First-principles data

When NH2 adsorption on AlN(10-10) bearing Al–OH and N–H terminations, one per top atom (coverage 1.08 per nm², intact) is calculated with r2SCAN+rVV10 (remark: the surface is metastable, as it has a lower form), the min. d(H···O), H-bond with the adsorbed molecule's N-H as the donor is 2.12 angstrom and the largest adsorption-induced change in N-H bond length is 0.004 angstrom.

When dicobalt hexacarbonyl tert-butylacetylene adsorbed on Ge(100)-(2×1), with one OH and one H on each dimer, and every OH on the same side of the row (coverage 0.78 per nm², intact) is calculated with r2SCAN+rVV10, the minimum H-bond length, surface O-H···O (H···acceptor distance) is 2.03 angstrom and the largest adsorption-induced change in Co-C bond length is 0.010 angstrom.